DFT results

When MgPb₃S₄ (P3m1) is calculated with PET-OMat-S (machine-learned potential), the volume is 32 Å³/atom.
We ran MACE-MPA-0 (machine-learned potential) on YSc2In3Se6 (C2/m) and found that its volume is 27 Å³/atom.
We ran PET-OMat-S (machine-learned potential) on Ba₃BrCl₅ (Amm2) and found that its volume is 32 Å³/atom.
When GeAlGaO₄ (Cc) is calculated with r²SCAN, the volume is 14 Å³/atom.